First-principles data

We ran GGA-PBE on Ga3Al2P4As (Cm) and found that its hole conductivity effective mass (directional harmonic mean) is 0.274 m0.
We ran PBE+D3(BJ) on a sheet of InTe (R3m) (2 layers) and found that its hole conductivity effective mass (directional harmonic mean) is 1.342 m0.
When LaLuO3 (P21/m) is calculated with RPBE (remark: doubtful), the hole conductivity effective mass (directional harmonic mean) is 3.979 m0.
When CsPbBrCl2 perovskite (P4/mmm) is calculated with GGA-PBE, the hole conductivity effective mass (directional harmonic mean) is 0.188 m0.
When Cs2SiCl2F4 (I4/mmm) is calculated with GGA-PBEsol, the hole conductivity effective mass (directional harmonic mean) is 2.025 m0.
When InGaSc2O6 (indium gallium scandium oxide) (Cm) is calculated with revPBE, the hole conductivity effective mass (directional harmonic mean) is 4.445 m0.
We ran r²SCAN on BaSrZr2O6 (barium strontium zirconium oxide) (R3m) (remark: doubtful) and found that its hole conductivity effective mass (directional harmonic mean) is 1.301 m0.
When GeBiSbTe4 (R3m) is calculated with optB88-vdW, the hole conductivity effective mass (directional harmonic mean) is 0.061 m0.
We ran GGA-PBE on Al3AsP2 (Cmc21) and found that its hole conductivity effective mass (directional harmonic mean) is 0.385 m0, its Hill-averaged shear modulus GH is 42.92 GPa, its aggregate Young's modulus Y (VRH) is 108.7 GPa, its highest Γ-point phonon frequency of the simulation cell is 424.2 cm⁻¹ and its mixing energy relative to AlP and AlAs in the P63mc structure is 2.737 meV per atom.
We ran r²SCAN on InGaBAlP4 (Pm) and found that its hole conductivity effective mass (directional harmonic mean) is 0.272 m0 and its mixing energy relative to InGa2AlP4 and InB2AlP4 in the Amm2 structure is 22.25 meV per atom.
When SnGe2SiO8 (Pm) is calculated with mBJ, the hole conductivity effective mass (directional harmonic mean) is 1.711 m0.
We ran GLLB-SC on Sn3GeHfSiN8 (Pm) (remark: doubtful) and found that its hole conductivity effective mass (directional harmonic mean) is 1.824 m0.
When SnSiGeO6 (P1) is calculated with GGA-PBE (remark: doubtful), the hole conductivity effective mass (directional harmonic mean) is 3.921 m0.
When AlInB2O6 (R-3) is calculated with AM05, the hole conductivity effective mass (directional harmonic mean) is 2.622 m0 and the highest Γ-point phonon frequency of the simulation cell is 1241 cm⁻¹.
When BiSb3STeSe4 (Cm) is calculated with PBE+D3(BJ) (remark: doubtful: the gap is so narrow that the bands may be inverted), the hole conductivity effective mass (directional harmonic mean) is 0.588 m0.
We ran vdW-DF on CsKRb2I2Br2 (I-4m2) (remark: doubtful) and found that its hole conductivity effective mass (directional harmonic mean) is 1.116 m0.
We ran PW91 on HgMgZn4S4Se2 (Cm) and found that its hole conductivity effective mass (directional harmonic mean) is 0.442 m0.
When Al7InGa2As4Sb6 (Pm) is calculated with GGA-PBEsol, the hole conductivity effective mass (directional harmonic mean) is 0.141 m0 and the mixing energy relative to In4GaAs2Sb3 and Al4GaAs2Sb3 in the Cm structure is 3.382 meV per atom.
When Cd2MnS3 (cadmium manganese sulfide) (Imm2) is calculated with PBE+U, the hole conductivity effective mass (directional harmonic mean) is 0.294 m0 and the largest single-site spin moment (m_max) is 4.254 μ_B.
We ran GGA-PBEsol on CdSnPbCl6 (cadmium tin lead chloride) (P312) (remark: doubtful) and found that its hole conductivity effective mass (directional harmonic mean) is 0.864 m0.
We ran GGA-PBEsol on GaAl4Sb5 (R3m) and found that its hole conductivity effective mass (directional harmonic mean) is 0.129 m0, its Hill-averaged shear modulus GH is 29.25 GPa, its aggregate Young's modulus Y (VRH) is 74.21 GPa, its elastic stiffness coefficient c11 is 97.62 GPa and its elastic stiffness coefficient c12 is 34.19 GPa.
We ran r²SCAN on SnGeSTe (Cm) and found that its hole conductivity effective mass (directional harmonic mean) is 0.140 m0.
When PbSnO2Cl2 (Pc) is calculated with rev-vdW-DF2, the hole conductivity effective mass (directional harmonic mean) is 2.005 m0.
When zinc-blende AlSb is calculated with PW91, the hole conductivity effective mass (directional harmonic mean) is 0.163 m0. Experiment gives AlSb (F-43m) a hole mass of 0.4 m_e (mean value).
We ran MS2 on Sn2TiSiO8 (Immm) and found that its hole conductivity effective mass (directional harmonic mean) is 1.591 m0.
We ran GGA-PBE on an isolated sheet of WMoSeSTe2 and found that its hole conductivity effective mass (directional harmonic mean) is 3.287 m0 and its mixing energy relative to isostructural WMoS2Te2 and WMoSe2Te2 sheets is -2.774 meV per atom.
When Cd3ZnTe3Se (Amm2) is calculated with AM05, the hole conductivity effective mass (directional harmonic mean) is 0.175 m0 and the mixing energy relative to Cd3ZnTe4 and Cd3ZnSe4 in the Amm2 structure is 0.188 meV per atom.
When LiBiO3 (lithium bismuth oxide) (R-3) is calculated with DFT-LDA (remark: doubtful), the hole conductivity effective mass (directional harmonic mean) is 2.522 m0.
We ran GGA-PBEsol on RbSnCl3 (P21/m) (remark: doubtful) and found that its hole conductivity effective mass (directional harmonic mean) is 0.947 m0.
When La4Hf2ZrO12 (R-3) is calculated with GGA-PBE, the hole conductivity effective mass (directional harmonic mean) is 1.121 m0.
We ran LAK on TeMoO6 (P4mm) (remark: doubtful) and found that its hole conductivity effective mass (directional harmonic mean) is 1.437 m0.
When GeBiSbSe4 (R3m) is calculated with rev-vdW-DF2, the hole conductivity effective mass (directional harmonic mean) is 0.290 m0.